Crystal; Space group; Method; ΔE_f [eV per atom]
AgSn2; P6/mmm; PBEsol; 0.15